crystal; system; method; remark; molecular adsorption energy, E(surface + molecule) − E(surface) − E(molecule) [eV]
amorphous Al₂O₃ with 7.2 OH per 100 Å² of surface; phenol adsorbed, 1.11 nm² cell; r2SCAN+rVV10; "not checked against measurements; includes a surface proton's move; one patch of a glass that a learned potential made; the slab has a lower form"; -1.33
amorphous HfO₂ with 6.7 OH per 100 Å² of surface; "tetrakis(dimethylamido)hafnium adsorbed on a full inhibitor layer of ethanol (bound by EtOH + OH* → C2H5O* + H2O; 5.9 per nm²), less one molecule per cell,, 1.19 nm² cell"; r2SCAN+rVV10; "not checked against measurements; one patch of a glass that a learned potential made"; -0.84
amorphous TiO₂ with 4.1 OH per 100 Å² of surface; "tricarbonyl(trimethylenemethane)ruthenium adsorbed on a full inhibitor layer of butanethiol (bound by BuSH + OH* → C4H9S* + H2O; 2.7 per nm²), less one molecule per cell,, 1.46 nm² cell"; rev-vdW-DF2//r2SCAN+rVV10; "not checked against measurements; one patch of a glass that a learned potential made"; -0.53
hydroxylated monoclinic ZrO2(-111), with 4.5 bridging OH per nm²; bis(cyclopentadienyl)ruthenium adsorbed, 1.33 nm² cell; ωB97M-V//r2SCAN+rVV10; not checked against measurements; -0.95
GaN(0001) with a mixed 3:1 OH:H₂O termination, one group on every top Ga atom; (dimethylamino)trimethylsilane adsorbed, 1.05 nm² cell; optB88-vdW//r2SCAN+rVV10; "not checked against measurements; the polar slab has an unscreened field; the slab has a lower form"; -0.78
bare Ru(0001) slab; butyltrihydroxysilane adsorbed, 1.01 nm² cell; optB88-vdW//r2SCAN+rVV10; not checked against measurements; -1.43
methylated amorphous SiO2 (a model of SiOCH), with 2.8 Si-CH3 and 1.4 OH per nm²; "SiH2I2 adsorbed on a full inhibitor layer of (dimethylamino)trimethylsilane (bound by SiMe3(NMe2) + H* → SiC3H9* + C2H7N; 0.7 per nm²), 1.45 nm² cell"; ωB97M-V//r2SCAN+rVV10; "not checked against measurements; one patch of a glass that a learned potential made; the slab may have a lower form"; -0.64
TiN(100) (clean surface); (cyclopentadienyl)tris(dimethylamido)hafnium adsorbed, 1.16 nm² cell; RPBE//r2SCAN+rVV10; "not checked against measurements; crowded by its periodic images"; 1.68
bare Mo(110) slab; "MoCl5 adsorbed on a full inhibitor layer of trimethoxy(phenyl)silane (bound by SiPh(OMe)3 → SiC9H13O3* + ½ H2; 1.3 per nm²), 1.54 nm² cell"; r2SCAN+rVV10; not checked against measurements; -4.23
amorphous Ta₂O₅ with 4.7 OH per 100 Å² of surface; "HfCl4 adsorbed on a full inhibitor layer of ethanol (bound by EtOH + OH* → C2H5O* + H2O; 4.7 per nm²), less one molecule per cell,, 1.27 nm² cell"; ωB97M-V//r2SCAN+rVV10; "not checked against measurements; one patch of a glass that a learned potential made; the slab has a lower form"; -1.56
bare Cu(111); "RuO4 adsorbed on a full inhibitor layer of benzenethiol (bound by PhSH → C6H5S* + ½ H2; 5.4 per nm²), less one molecule per cell,, 1.48 nm² cell"; rev-vdW-DF2//r2SCAN+rVV10; "not checked against measurements; it binds more strongly between the inhibitors; the adsorbed precursor is ionized, so this holds only at about one per cell"; -0.70
wz-CoO(0001) with 5.7 bridging OH nm⁻², as a model of the native oxide on cobalt; "HfCl4 adsorbed on a full inhibitor layer of acetylacetone (enol) (bound by Hacac + OH* → C5H7O2* + H2O; 2.8 per nm²), 1.40 nm² cell"; optB88-vdW//r2SCAN+rVV10; "not checked against measurements; includes a rearrangement of the surface; this method nearly closes the oxide's gap"; -2.16